{"compound": "NbW", "space_group": "Cmme", "method": "PBEsol", "lattice constant a [Å]": 3.191, "lattice constant b [Å]": 4.538, "lattice constant c [Å]": 9.102, "density [g/cm³]": 13.95, "mean distance to the nearest neighbour [Å]": 2.734, "shortest distance between two atoms [Å]": 2.695}
{"compound": "MoAl5", "space_group": "R-3c", "system": "gallium-on-aluminum substitution (Ga(Al)) (next to 9 Al and 3 Mo), doped with 10% gallium", "method": "r2SCAN", "lattice constant a [Å]": 4.917, "lattice constant c [Å]": 26.08, "mean distance from the doped site to its 12 nearest neighbours [Å]": 2.784, "change in volume per atom [%]": 0.130}
{"compound": "shandite-type Co3Pb2S2", "method": "r2SCAN", "lattice constant a [Å]": 5.524, "lattice constant c [Å]": 13.82}
{"compound": "cubic Cl6K2W", "space_group": "Fm-3m, #225", "system": "Rb substituting for K, 1 in 8", "method": "PBE", "lattice constant a [Å]": 10.02, "mean distance from the doped site to its 12 nearest neighbours [Å]": 3.575, "change in volume per atom [%]": 0.786}
{"compound": "CsLaAsCl", "space_group": "R3m", "system": "bromine-on-chlorine substitution (Br(Cl)), 1 of 7 replaced", "method": "PBEsol", "lattice constant a [Å]": 4.449, "lattice constant c [Å]": 24.49, "mean distance from the doped site to its 3 nearest neighbours [Å]": 3.236, "change in volume per atom [%]": 0.837}
{"compound": "ordered Sn0.5Ge0.5O", "system": "freestanding sheet", "method": "PBEsol", "remark": "doubtful", "lattice constant a [Å]": 5.057, "lattice constant b [Å]": 5.081, "mean distance from Sn to its 3 nearest neighbours [Å]": 2.155}
{"compound": "Ta2WMoP4", "space_group": "Amm2", "method": "r2SCAN", "lattice constant a [Å]": 3.276, "lattice constant b [Å]": 6.485, "lattice constant c [Å]": 11.37}
{"compound": "LiCdSn", "space_group": "P63/mmc", "system": "zinc-on-tin substitution (Zn(Sn)), doped with 25% zinc", "method": "PBEsol", "lattice constant a [Å]": 4.718, "mean distance from the doped site to its 3 nearest neighbours [Å]": 2.724, "change in volume per atom [%]": -3.850}